According to r2SCAN+rVV10, free-standing TiO₂ in the rutile structure (P42/mnm, (100) slab, thickness = 8 cation layers) (zero adsorbate coverage) (remark: not checked against measurements) has a surface stress along the cell's 2.95 Å edge (positive if tensile) of 1.62 N/m, a surface stress perpendicular to the cell's 2.95 Å edge (positive if tensile) of -1.53 N/m and a magnitude of the shear surface stress along the cell's 2.95 Å edge of 0.06 N/m.